Computed values

Cu4BeZnGe2Se6Te2 (Pm, #6), -0.8% biaxial strain in the (001) plane by PBEsol => elastic strain energy 1.183 meV/atom, mean in-plane stress σ∥ (positive = tensile) -1.024 GPa
Sr2IrO4 (P4/mmm), -3% biaxial strain in the (100) plane by MACE-MPA-0 (machine-learned potential) => elastic strain energy 16.99 meV/atom, mean in-plane stress σ∥ (positive = tensile) -5.567 GPa
CdSnO2 (Pmn21, #31), +1.5% uniaxial strain along [010] by r2SCAN+rVV10 => elastic strain energy 0.231 meV/atom, longitudinal stress in uniaxial tension (+) or compression (−) 0.561 GPa
AlB4N5 (I-4m2, #119), -1% biaxial strain in the (100) plane by PET-MAD-S 1.6+D3(BJ) (machine-learned potential) => elastic strain energy 3.697 meV/atom, mean in-plane stress σ∥ (positive = tensile) -9.025 GPa
Nb2MoO8 (Cmm2), +2% biaxial strain in the (001) plane by HSE06 (remark: doubtful: two programs disagree under PBEsol) => elastic strain energy 16.61 meV/atom
Pt3HgIn2 (P4/mmm, #123), +4.5% biaxial strain in the (001) plane, other dimensions held by PET-OMAD-S (machine-learned potential) => elastic strain energy 57.52 meV/atom, mean in-plane stress σ∥ (positive = tensile) 10.52 GPa
Mg2Zn3S2Te3 (R3m), -3% uniaxial strain along [1-100], other dimensions held by PET-MAD-S 1.6 (machine-learned potential) => elastic strain energy 6.161 meV/atom, longitudinal stress in uniaxial tension (+) or compression (−) -2.557 GPa
Ta2GaC MAX phase (P63/mmc, #194), +2% biaxial strain in the (0001) plane, other dimensions held by PET-MAD-S 1.6 (machine-learned potential) => elastic strain energy 12.24 meV/atom, mean in-plane stress σ∥ (positive = tensile) 6.626 GPa
Na3Sc3Ga2N6 (P-6, #174), -0.8% biaxial strain in the (0001) plane by PBEsol => elastic strain energy 1.098 meV/atom, mean in-plane stress σ∥ (positive = tensile) -1.544 GPa
triclinic silver dimolybdate, +2% biaxial strain in the (100) plane by PET-MAD-S 1.6 (machine-learned potential) => elastic strain energy 2.325 meV/atom, mean in-plane stress σ∥ (positive = tensile) 1.381 GPa
Zn3STe2 (P3m1, #156), -0.5% uniaxial strain along [1-100] by SevenNet-0+D3(BJ) (machine-learned potential) => elastic strain energy 0.071 meV/atom, longitudinal stress in uniaxial tension (+) or compression (−) -0.183 GPa
ZrTeSe4 (C2/m, #12), +3% biaxial strain in the (100) plane by LDA => elastic strain energy 15.47 meV/atom, mean in-plane stress σ∥ (positive = tensile) 3.100 GPa
Hg6S4SeTe (P3m1, #156), -3% uniaxial strain along [11-20] by LDA => elastic strain energy 3.013 meV/atom, longitudinal stress in uniaxial tension (+) or compression (−) -1.271 GPa
Ga6N2P3As (P3m1, #156), +1.5% shear strain between [1-100] and [0001] by r²SCAN => elastic strain energy 0.643 meV/atom, shear stress 0.772 GPa
ordered Mg0.75Cd0.25F2 (Cmmm, #65), +3% biaxial strain in the (100) plane by LDA => elastic strain energy 14.26 meV/atom, mean in-plane stress σ∥ (positive = tensile) 6.121 GPa
L12 Pt3In, +0.8% uniaxial strain along [110] by PET-OMAD-S (machine-learned potential) => elastic strain energy 0.516 meV/atom, longitudinal stress in uniaxial tension (+) or compression (−) 1.297 GPa
NiCuAl2 (Imm2, #44), +1% biaxial strain in the (001) plane by PET-OMat-S (machine-learned potential) => elastic strain energy 2.061 meV/atom, mean in-plane stress σ∥ (positive = tensile) 2.430 GPa
Lu2NiIrAl4 (Amm2), -1.5% biaxial strain in the (010) plane by MACE-MPA-0 (machine-learned potential) => elastic strain energy 3.598 meV/atom, mean in-plane stress σ∥ (positive = tensile) -2.268 GPa
Mg2AsN3 (Cmc21, #36), +1.12% shear strain between [100] and [001] by PET-OMat-S (machine-learned potential) => elastic strain energy 0.389 meV/atom, shear stress 0.878 GPa
La3Ga5SnO14 (P321, #150), -3% biaxial strain in the (0001) plane by PBEsol => elastic strain energy 16.89 meV/atom, mean in-plane stress σ∥ (positive = tensile) -6.916 GPa
Ni2AuZn (I4/mmm), -2.25% biaxial strain in the (001) plane, other dimensions held by PET-OMat-S (machine-learned potential) => elastic strain energy 14.45 meV/atom, mean in-plane stress σ∥ (positive = tensile) -8.226 GPa
InBr (Cmcm), -4.5% biaxial strain in the (010) plane by LDA => elastic strain energy 19.37 meV/atom, mean in-plane stress σ∥ (positive = tensile) -2.377 GPa
RbBrCl2 (R-3m), -1% biaxial strain in the (0001) plane by PET-OMAD-S (machine-learned potential) => elastic strain energy 0.559 meV/atom, mean in-plane stress σ∥ (positive = tensile) -0.309 GPa
Ti4NiGaN2 (P-6m2, #187), -1% uniaxial strain along [1-100] by PET-OMat-S (machine-learned potential) => elastic strain energy 0.960 meV/atom, longitudinal stress in uniaxial tension (+) or compression (−) -2.388 GPa